Computed values

r2SCAN on HSE06 geometries gives the Ca_Al-Zr_Al associate in AlN (charge -1, spin 1/2, about Cs symmetry, nucleus: N with 3 Al at 1.88 Å and 1 Zr at 2.15 Å, 2.15 Å from the atom with the most spin) (remark: in a test radical the isotropic part was over 25% off the all-electron value) a ¹⁴N Fermi contact hyperfine constant of 0.95 MHz and a ¹⁴N anisotropic hyperfine constant b (A∥ = a + 2b) of 1.75 MHz.

r2SCAN on HSE06 geometries gives In on Ga's site next to Li on Ga's site in wurtzite GaN [P63mc] (charge -1, spin 1/2, about Cs symmetry, nucleus: N with 2 Ga at 1.88 Å, 1 Li at 1.95 Å and 1 In at 2.08 Å, 3.24 Å from the atom with the most spin) (remark: in a test radical the isotropic part was over 25% off the all-electron value) a ¹⁴N Fermi contact hyperfine constant of 7.26 MHz and a ¹⁴N anisotropic hyperfine constant b (A∥ = a + 2b) of 3.50 MHz.